First-principles data

Compound & Space group & Method & Result \\
\hline
triclinic Mg$_{3}$OSn$_{2}$Sr$_{3}$ & P1 & SevenNet-l3i5 (machine-learned potential) & Voigt–Reuss–Hill shear modulus 13.88 GPa; VRH Young's modulus 35.17 GPa; highest zone-center phonon frequency of the computed cell 564.3 cm^-1; E$_{mix}$ (ref. Sr$_{6}$Sn$_{2}$O and Mg$_{6}$Sn$_{2}$O, both P$\bar{3}$m1) -46.47 meV atom⁻¹; isotropic Poisson ratio (VRH) 0.267; longitudinal wave velocity of the polycrystalline aggregate 3.299 km/s \\
tetragonal CoFe$_{6}$Pt & P4/mmm & PET-OMat-S (machine-learned potential) & Voigt–Reuss–Hill shear modulus 71.53 GPa; VRH Young's modulus 187.6 GPa; C$_{11}$ 281.6 GPa; C$_{12}$ 68.81 GPa; C$_{13}$ 143.9 GPa; C$_{33}$ 217.9 GPa \\
trigonal AlGe$_{2}$InSr & P3m1 & PET-MAD-S 1.6 (machine-learned potential) & Voigt–Reuss–Hill shear modulus 33.63 GPa; VRH Young's modulus 82.81 GPa; C$_{11}$ 102.2 GPa; C$_{12}$ 25.89 GPa; C$_{13}$ 29.94 GPa; C$_{33}$ 86.96 GPa \\
monoclinic S$_{3}$Sc$_{6}$Se$_{2}$Te & C2 & PET-OMAD-S (machine-learned potential) & Voigt–Reuss–Hill shear modulus 48.75 GPa; VRH Young's modulus 123.8 GPa; highest zone-center phonon frequency of the computed cell 384.8 cm^-1; E$_{mix}$ (ref. Sc$_{3}$SeS$_{2}$ and Sc$_{3}$SeTe$_{2}$, both Immm) 11.09 meV atom⁻¹; isotropic Poisson ratio (VRH) 0.270; longitudinal wave velocity of the polycrystalline aggregate 5.723 km/s \\
Ba2TiSe4 & I4/mmm & PET-OMat-S (machine-learned potential) & Voigt–Reuss–Hill shear modulus 21.48 GPa; VRH Young's modulus 55.81 GPa; C$_{11}$ 82.19 GPa; C$_{12}$ 27.11 GPa; C$_{13}$ 28.63 GPa; C$_{33}$ 83.61 GPa \\
tetragonal AlIrO$_{4}$ & I4$_{1}$md & MACE-MPA-0 (machine-learned potential) & Voigt–Reuss–Hill shear modulus 80.90 GPa; VRH Young's modulus 211.8 GPa; C$_{11}$ 344.9 GPa; C$_{12}$ 69.61 GPa; C$_{13}$ 120.7 GPa; C$_{33}$ 358.9 GPa \\
tetragonal AuRuTi$_{2}$ & P4/mmm & PET-OMat-S (machine-learned potential) & Voigt–Reuss–Hill shear modulus 52.75 GPa; VRH Young's modulus 143.0 GPa; C$_{11}$ 253.3 GPa; C$_{12}$ 113.0 GPa; C$_{13}$ 139.5 GPa; C$_{33}$ 196.7 GPa \\
monoclinic CdHgSe$_{6}$Te$_{4}$Zn$_{8}$ & C2 & SevenNet-0 (machine-learned potential) & Voigt–Reuss–Hill shear modulus 15.88 GPa; VRH Young's modulus 42.88 GPa; highest zone-center phonon frequency of the computed cell 193.6 cm^-1; E$_{mix}$ (ref. CdZn$_{4}$Se$_{3}$Te$_{2}$ and HgZn$_{4}$Se$_{3}$Te$_{2}$, both Imm2) 0.590 meV atom⁻¹; isotropic Poisson ratio (VRH) 0.350; longitudinal wave velocity of the polycrystalline aggregate 3.518 km/s \\